| formula | symmetry | method | result |
|---|---|---|---|
| TaRh | Pmma | r²SCAN+SOC | formation energy per atom -0.50 eV/atom |
| CuMoO4 | C2/c | rVV10 | net magnetization 0.16 μB/atom |